At the DFT-LDA level, Co2Si3Ge [Pn-3m] shows a formation enthalpy of -0.49 eV atom⁻¹.

According to MS0, Cu3LiSSe [P3m1] has a formation enthalpy of -0.30 eV atom⁻¹.

At the r2SCAN meta-GGA level, the tungsten niobium silicide WNb2Si2 [P4/mbm] shows a formation enthalpy of -0.53 eV atom⁻¹.

At the rVV10 level, the Cd-Fe-Sn compound CdFeSn [P4/nmm] shows a formation enthalpy of 0.22 eV atom⁻¹.